Computed values

Formula & Symmetry & System & Theory & Remark & Result \\
\hline
C$_2$H$_6$ adsorbed on the Ru(10-11) surface & - & - & detailed balance with unit sticking on r2SCAN+rVV10//rev-vdW-DF2 & the same calculation in rev-vdW-DF2 missed its lab check on binding energies & log10 of the desorption rate constant in s⁻¹ at 200 °C 9.6; log10 of the desorption rate constant in s⁻¹ at 300 °C 10.4; log10 of the desorption rate constant in s⁻¹ at 400 °C 10.9 \\
the reaction C2H5* → CH3CH* + H* on Si-terminated tetragonal WSi2(112) & - & - & optB88-vdW//rev-vdW-DF2 & not checked against measurements; the surface itself rearranges & reaction energy at infinite separation of the adsorbed species 0.40 eV \\
the aqueous half-reaction [SbF2(OH)4]⁻ + 2 H⁺ + 2 e⁻ ⇌ [SbF2(OH)2]⁻ + 2 H2O & - & - & ωB97M-V/SMD//B3LYP-D4 with 12 explicit outer waters & the method's mean absolute error on like measurements is 0.19 V & standard reduction potential on the SHE scale 0.49 V \\
TiCl(ads) on the mixed Si–Ti termination of C54-TiSi$_2$(131) (unit cell edges a < b < c) & - & - & RPBE//rev-vdW-DF2 & the same calculation in rev-vdW-DF2 missed its lab check & reaction energy of formation from solid titanium, gaseous HCl and gaseous H$_2$ -2.01 eV \\
bare Si(100), with buckled dimers (p(2×2)) versus methylated amorphous SiO2 (a model of SiOCH), with 2.8 Si-CH3 and 1.4 OH per nm² & - & initial uptake of methylsilane with no inhibitor, precursor partial pressure 10 Pa & transition-state theory on HSE06-D3(BJ)//r2SCAN+rVV10 (no better than guessing on published processes) & r2SCAN+rVV10 missed its lab check on sticking probabilities; first steps on ideal surfaces, not a film's selectivity; one patch of a glass that a learned potential made; the limits are for a further step that takes 1 s or no time; the slab may have a lower form; this approach missed its lab check on selectivity; uptake on bare Si may be too low & lower bound on log10 of the ratio of the uptake rate on bare Si to that on SiOCH at 600 °C 7.9; upper bound of log₁₀ of the uptake rate on bare silicon relative to SiOCH at 600 °C 8.9 \\
electron-attachment-induced cleavage of vapor-phase BiBr$_3$ into neutral BiBr$_2$ and the atomic bromine anion & - & - & ωB97M-V//ωB97X-D3(BJ) & not checked against measurements & thermochemical reaction threshold ΔE(0 K) -0.80 eV \\
formation of MoF$_6$* and NH* from Mo(NH)F$_6$* on the Mo/N-terminated (001) facet of β-phase Mo$_2$N & - & - & harmonic transition-state theory on rev-vdW-DF2 & this method missed its lab check on barriers & log10 of the forward rate constant in s⁻¹ at 200 °C 8.1; log10 of the forward rate constant in s⁻¹ at 300 °C 8.7; log10 of the forward rate constant in s⁻¹ at 400 °C 9.2; log10 of the backward rate constant in site⁻¹ s⁻¹ at 300 °C and unit coverages -1.1 \\
V_O near the SiO$_2$/GaN interface on the polar faces of GaN & - & a-SiO$_2$/GaN(0001) Ga-face, interface 1, 5.8 Å into the a-SiO$_2$, site bonded to 2 Si & HISS & one site in one model; includes a wider rearrangement of the stack; not converged with the cell's size; the same calculation in HSE06 missed its lab check & U_eff = E(q+1) + E(q−1) − 2E(q) at q = +1 -1.88 eV \\
pristine W(110) & - & Al atom (in CH3Al; bonded to C, and to 4 W of the surface) of reacted AlMe3 (split into CH3Al (on W) and 2 × CH3 (on W)), surface coverage 0.88 nm⁻² & RPBE ΔSCF on r2SCAN+rVV10 geometries & its lab check passed, but had no case like this; its calibration, in a metal, may not carry over; other products may be lower & binding energy of the Al 2p3/2 photoemission line (zero at the Fermi level, calibrated using one measured line) 71.94 eV \\
an adlayer of NH2 on Al-terminated θ-CuAl2(001) & - & 1.46 nm² cell & r2SCAN+rVV10//rev-vdW-DF2 & not checked against measurements; the surface itself rearranges & ΔE$_f$ per adsorbate at 8.2 nm^-2 vs. NH$_3$(g) and H$_2$(g), mean -1.01 eV; ΔE$_f$ per adsorbate at 10.9 nm^-2 vs. NH$_3$(g) and H$_2$(g), mean -0.91 eV \\
Co(CO)$_3$(NO) on an unpassivated Ge(100) wafer surface, p(2×2) with buckled dimers & - & 0.78 intact molecules per nm² & HSE06-D3//r2SCAN+rVV10 & the same calculation in r2SCAN+rVV10 missed its lab check & adsorption energy, negative when adsorption is favourable -1.24 eV \\
electron-attachment-induced cleavage of vapor-phase ScCl$_2$Br into neutral ScClBr and the atomic chlorine anion & - & - & B2GP-PLYP-D3(BJ)//ωB97X-D3(BJ) & not checked against measurements & thermochemical reaction threshold ΔE(0 K) 1.76 eV \\
bare Co(0001) surface & - & inhibitor layer of acetic acid (bound by AcOH → C2H3O2* + ½ H2), 1.47 nm² periodic slab model & rev-vdW-DF2//r2SCAN+rVV10 & r2SCAN+rVV10 missed its lab check on layers' densities and losses & reaction energy per added molecule from 4.8 to 5.4 per nm² -1.03 eV; reaction energy per added molecule from 5.4 to 6.1 per nm² -0.84 eV; reaction energy per added molecule from 6.1 to 6.8 per nm² -0.23 eV; reaction energy per added molecule from 6.8 to 7.5 per nm² 0.04 eV \\
the reaction SiH2I2* → SiHI2* + H* on Si-terminated CoSi2(111) precovered with 4.0 (Cp) per nm² & - & 1.49 nm² cell & rev-vdW-DF2 & this method missed its lab check on clean surfaces' barriers; the layer rearranges into a higher form than its reference, and a lower one may exist & reverse activation barrier from the separately adsorbed products 0.61 eV \\
Ni$_2$YGe$_2$ & I4/mmm, #139 & r2SCAN-optimized geometry & r2SCAN + SOC + Boltzmann transport with a constant mean free path & the same calculation in r2SCAN missed its lab check & effective carrier density derived from the magnitude of the averaged Hall coefficient at 295 K 25.2 ×10²² cm⁻³; μ$_{Hall}$/ℓ (T = 295 K, MFP ℓ in nm) 0.221 cm²/Vs \\
amorphous 4:2:3 indium-gallium-zinc oxide & - & In atom (with a share of the trapped electrons; neighbours O at 2.10, 2.25 and 2.25 Å; nearest metal Zn at 2.67 Å; 2.65 Å from the defect) at interstitial H (charge -1; as a hydroxyl; nearest metals Zn at 2.5 Å, In at 2.5 Å, In at 2.5 Å, In at 2.7 Å and Zn at 2.9 Å) & DFT-r2SCAN & such values missed their lab check, which had only other elements; a learned potential made the glass; it may ionize in a larger cell; metals trap two of the electrons, and in HSE06 such forms are almost never as stable as charge +1 & C_Q (e²qQ/h) of ¹¹⁵In -366 MHz; quadrupolar asymmetry 0.75 \\
otherwise H-covered Si(110) & - & reaction AsH3(g) → AsH2* + H* (dissociative adsorption) at two bonded surface atoms (bare Si and bare Si), 1.25 nm² cell & HSE06-D3(BJ)//r2SCAN+rVV10 with a ωB97M-V cluster correction & r2SCAN+rVV10 missed its lab check on barriers & activation energy with respect to the adsorbed reactant 0.72 eV; apparent barrier referenced to separated reactants -0.16 eV; backward reaction barrier 2.46 eV \\
one adsorbed Mo atom on a (110)-oriented Cu substrate compressed by 1.5% along both in-plane directions & - & - & transition-state theory on PBEsol with r2SCAN+rVV10's prefactor & not checked against measurements; the adatom is metastable, as it's lower once it enters or rearranges the surface; functionals disagree on its spin; the prefactor is assumed, and may be tenfold off & Γ$_{ex}$ per path for adatom exchange with a surface atom at 25 °C 1.8e+10 s⁻¹; Γ$_{ex}$ per path for adatom exchange with a surface atom at 100 °C 4.4e+10 s⁻¹ \\
amorphous InGaZnO$_4$ with a low mass density of 5.24 g cm⁻³ & - & O atom (bonded to 2 In and 2 Ga at 1.89 to 2.63 Å), quenched structure 4, no defects & HSE06 on r2SCAN geometries & such values missed their lab check; a learned potential made the glass & NQCC C_Q for ¹⁷O 2.66 MHz \\
a regular O atom near the interface of amorphous Al2O3 on β-Ga2O3(-201) & - & 3.4 Å into the amorphous Al2O3 from interface 2, total charge +1, reaction: O-H → H on another O, sought towards the channel's middle & r2SCAN + transition-state theory with a kT/h prefactor & one path at one site in one model; not checked against measurements & log10 of the forward rate constant (s⁻¹) from the ZPE-corrected barrier at 125 °C 7.9; log10 of the forward rate constant (s⁻¹) from the ZPE-corrected barrier at 400 °C 10.2 \\
WN & Pm-3m & Zn migration by the interstitial mechanism & optB86b-vdW on r2SCAN geometries & not checked against measurements & activation energy for migration in three dimensions 4.95 eV; formation energy of the highest transition state for Zn migration, referenced to bulk Zn 6.59 eV \\
a-Si$_3$N$_4$ surface bearing 4.3 NH$_2$ groups and 4.3 NH groups per nm² & - & reaction C5H9O2* + H2O → tBuCOOH + OH* at a full inhibitor layer of pivalic acid (bound by tBuCOOH + NH2* → C5H9O2* + NH3; 3.4 per nm²), supercell area 1.16 nm², p$_{gas}$ = 10 Pa & transition-state theory on optB88-vdW//r2SCAN+rVV10 & r2SCAN+rVV10 missed its lab check on layers' densities and losses; its edge-sharing tetrahedra may be unusually reactive; one patch of a glass that a learned potential made; the slab has a lower form & −k$_B$ d ln k$_{des}$/d(1/T) of the gaseous product at 250 °C 1.05 eV; log10 of the rate coefficient for desorption of the gaseous product in s⁻¹ at 250 °C 7.6 \\
4H-SiC & P6$_3$mc, #186 & nearest-neighbor B$_{\mathrm{C}}$–V$_{\mathrm{C}}$ pair, 4H polytype, charge +1, on the C site with 4 Si at 1.89 Å, atom: C with 4 Si at 1.84 to 1.93 Å, 3.1 Å from the defect & r2SCAN ΔSCF & such values missed their lab check & C 1s binding energy shift with respect to the corresponding site in the pristine bulk 0.64 eV; C 1s BE shift referenced to the mean over C sites in the pristine host 0.61 eV; initial-state C 1s binding-energy shift with respect to the corresponding site in the pristine crystal 0.74 eV; final-state contribution to the C 1s core-level shift relative to the same site in the perfect crystal -0.10 eV \\
polar o-phase of HfO$_2$ (space group Pca2_1) doped with V at 12.5% of cation sites and charge-balanced by vacancies on 3.12% of cation sites & - & fully relaxed, one Hf$_{27}$V$_4$O$_{64}$ SQS, lowest unconstrained polarization switching pathway found for 32 f.u. & r2SCAN+rVV10 & - & transition-state cell volume normalised by the number of cation sites 33.96 Å3; theoretical band gap (at the transition state) 1.95 eV \\
substrate-free ZrO$_2$ film 5 cation layers thick, cut parallel to the (111) plane of the monoclinic P21/c crystal & - & under +3% biaxial strain, clean surfaces & r2SCAN+rVV10 & the same calculation in HSE06 missed its lab check; the k-mesh can miss a band edge & ionisation potential from the bulk valence band maximum averaged over the two faces 7.02 eV \\
gaseous FeF2(CO)2 & - & name: dicarbonyldifluoroiron & ωB97M-V//ωB97X-D3(BJ) & a ground state's spin is unsure & positive-ion energy change on relaxing from the neutral's geometry -0.31 eV \\
coherent rutile TiO$_2$/ZrO$_2$ multilayer with periodic (001) stacking & - & sublayers of 2 and 1 cation planes, respectively, stress-free C2/c structure & HSE06 on r2SCAN+rVV10 geometries & not checked against measurements; the rutile cell can't hold a distortion that may lower it; its symmetry isn't settled & theoretical band gap 3.78 eV \\
gas-phase dissociative electron attachment e⁻ + WF5(NEtMe) → WF4(NEtMe) + F⁻ & - & - & PBE0-D3(BJ)//ωB97X-D3(BJ) & not checked against measurements & thermochemical reaction threshold ΔE(0 K) 1.18 eV \\
diamond (C) & - & Ti$_{\mathrm{C}}$ center, neutral charge state & HSE06 (partly with r2SCAN force constants) + T-matrix and Boltzmann transport & the same calculation in r2SCAN missed its lab check; from a small supercell, whose images affect the defect strongly & lattice thermal conductivity (LTC) with 1 × 10^17 defects/cm^3 at room temperature 2590 W m-1 K-1; lattice thermal conductivity κ$_L$ (300 K, 1e18 defects/cm³) 2390 W m-1 K-1; k$_L$ (300 K, defect conc. 1e19 cm⁻³) 1580 W m-1 K-1; phononic thermal conductivity at room temperature with 1 × 10²⁰ defects per cubic centimeter 614 W m-1 K-1 \\
short-circuited Nb(110)/ZrO$_2$(001)/Nb(110) capacitor with a polar Pca2_1 film & - & 8 cation planes thick, bcc Nb strained to fit the film, abrupt single-domain model, polarization counted from cubic fluorite, planes counted from the interface that the polarization points away from & r2SCAN+rVV10 & not checked against measurements & cation ⟨q$_{Bader}$⟩ in cation layer 1 2.36 e; cation ⟨q$_{Bader}$⟩ in cation layer 2 2.68 e; cation ⟨q$_{Bader}$⟩ in cation layer 3 2.68 e; cation ⟨q$_{Bader}$⟩ in cation layer 4 2.68 e; cation ⟨q$_{Bader}$⟩ in cation layer 5 2.68 e; cation ⟨q$_{Bader}$⟩ in cation layer 6 2.68 e \\
Mo$_3$Al$_8$ & C2/m, #12 & Mo$_{\mathrm{Al}}$ center, β = 101° cell setting, Wyckoff site with 4 equivalent positions per conventional cell, site symmetry m, lowest among such forms found & r2SCAN + dilute-defect thermodynamics with r2SCAN vibrations & not checked against measurements; uses lower magnetic states in which it wasn't relaxed & log10 of the equilibrium defect concentration per lattice site at 400 °C in the stoichiometric crystal -13.6; base-10 logarithm of the equilibrium number of defects per lattice site at 400 °C in off-stoichiometric material with 0.2 at.% excess aluminum -25.4; base-10 logarithm of the equilibrium number of defects per lattice site at 400 °C in off-stoichiometric material with 0.2 at.% excess molybdenum -2.7 \\
pristine Mo(110) & - & S atom (bonded to 2 C, and to Mo of the surface) of intact adsorbed thiophene, surface coverage 0.89 nm⁻² & PBEsol ΔSCF on r2SCAN+rVV10 geometries & its lab check passed, but had no case like this; at best metastable, as a reacted form is lower & binding energy of the S 2p3/2 photoemission line (zero at the Fermi level, calibrated using one measured line) 163.25 eV \\